Within r²SCAN, trigonal Al3P2Sb in P3m1 (-1.6% strain applied along the [11-20] axis) is found to have a strain energy per atom of 2.222 meV/atom and a σ_uniaxial (tensile > 0) of -1.917 GPa.
Within GGA-PBEsol, tetragonal TaGe2 in I4/mmm is found to have an ab-plane electron-phonon resistivity at 300 K of 8.977 μΩ cm, a c-axis ρe-ph at 300 K of 13.14 μΩ cm, a λe-ph of 0.265 and an electron MFP at 300 K of 14.17 nm. Experimentally, TaGe2 (CrSi2 type, P6222) has a resistivity of 35 μΩ cm (298 K). Experimentally, TaGe2 (P6222) has a resistivity of 70.5 μΩ cm (298 K).